First-principles data

At the r2SCAN+U level, LaCrRuO6 [P-1, no. 2] shows a principal EFG component Vzz at the Cr site of -6.88 ×10²¹ V/m², a Cr quadrupolar asymmetry parameter ηQ of 0.11, an abs(CQ) for Cr of 24.9 MHz, a max. NQR freq. (Cr) of 12.5 MHz, a principal EFG component Vzz at the Ru site of 6.36 ×10²¹ V/m² and a Ru quadrupolar asymmetry parameter ηQ of 0.28. According to DFT (r2SCAN), LiNdGe2 [Pnma] has an average atomic basin volume of lithium from Bader analysis of 3.6 Å^3, an average atomic basin volume of neodymium from Bader analysis of 21.8 Å^3 and an average atomic basin volume of germanium from Bader analysis of 28.6 Å^3. At the DFT (r2SCAN) level, YPd4CuSn2 [R-3m, no. 166] shows a N(EF) of 0.43 per eV per atom. At the DFT (r2SCAN) level, K3CaHP2O8 [C2/m, no. 12] shows a shear modulus G of 35.0 GPa, a Young's modulus (Y) of 87.2 GPa, a Poisson ratio of 0.25, a crystallographic density Dx of 2.77 g/cc, a K of 56.8 GPa and a universal elastic anisotropy (AU) of 0.93. At the r2SCAN+U shifted to the HSE06 gap level, Ni3OF5 [P2/m, no. 10] shows a long-wavelength refractive index of 1.69, an ε_inf of 2.87, an index of refraction at 589 nm of 1.76, a birefringence Δn at long wavelengths of 0.187, a Δn at 589 nm of 0.269 and a direct-transition absorption onset at α = 1 × 10⁴ cm⁻¹ of 2.93 eV. At the hybrid DFT (HSE06) level, C18H10Br2N2O2S [C2/c, no. 15] shows a calculated smallest direct band-gap energy Eg,dir of 3.17 eV and a calculated band gap with SOC of 3.16 eV. At the DFT (r2SCAN) level, La3Pt [Pnma, no. 62] shows a cell volume per atom of 32.2 Å³ per atom. At the DFT (r2SCAN) level, Sc5Ru4Pt [P4/mmm, no. 123] shows a shear modulus G of 60.3 GPa, a Young's modulus (Y) of 160 GPa, a Poisson ratio of 0.33, a crystallographic density Dx of 8.29 g/cc, a K of 153 GPa and a universal elastic anisotropy (AU) of 0.28. According to DFT (r2SCAN), Pd5AlGe [P4/mmm] has a cell volume per atom of 15.3 Å³ per atom. According to DFT (r2SCAN), La2NiZn3Ge4 [P-4m2, no. 115] has an ε1 at 633 nm of -4.6 and an imaginary relative permittivity (2nk) at 633 nm of 23. According to r2SCAN shifted to the HSE06 gap, Ba4Bi3SbO12 [C2/m, no. 12] has a long-wavelength refractive index of 2.41, an ε_inf of 5.78, an index of refraction at 589 nm of 2.94, a birefringence Δn at long wavelengths of 0.054, a Δn at 589 nm of 0.222 and a direct-transition absorption onset at α = 1 × 10⁴ cm⁻¹ of 1.72 eV. According to r2SCAN+rVV10 shifted to the HSE06 gap, CsLi2ScI6 [R-3, no. 148] has a direct-transition absorption onset at α = 1 × 10⁴ cm⁻¹ of 3.58 eV, a calculated absorption onset relative to the band gap of 0.08 eV, a direct-transition absorption onset at α = 10 × 10⁴ cm⁻¹ of 3.70 eV, a coefficient of direct absorption for 589 nm light of 0.00 per μm and an ideal solar conversion efficiency of a 0.5 micron thick PV cell without phonon-assisted absorption of 0.9 %. According to DFT (r2SCAN), BaNiP [P21/c] has a heat of formation of -1.02 eV per atom. At the r2SCAN+rVV10 shifted to the HSE06 gap level, Cu2AuF8 [C2/m, no. 12] shows a calculated absorption onset relative to the band gap of 0.10 eV, a direct-transition absorption onset at α = 10 × 10⁴ cm⁻¹ of 0.71 eV, a coefficient of direct absorption for 589 nm light of 14 per μm and an ideal solar conversion efficiency of a 0.5 micron thick PV cell without phonon-assisted absorption of 17.3 %. According to r2SCAN+rVV10, Ba2RuAgN [P4/mmm, no. 123] has a bare Drude plasma energy of 4.06 eV, a smallest principal Drude plasma energy ħω_p of 2.50 eV, a lowest plasmon energy of 7.58 eV, an interband transition threshold of 0.54 eV, a LSPR quality factor −ε′/ε″ (λ = 633 nm) of 0.33 and a solar absorptance of an opaque sample of 48 %. According to DFT (r2SCAN), Zr3RhAu2Al3 [P-62m] has a reflectance at a wavelength of 450 nm of 52 %, a reflectance at a wavelength of 550 nm of 48 %, a reflectance at a wavelength of 633 nm of 51 % and a reflectance at a wavelength of 650 nm of 52 %.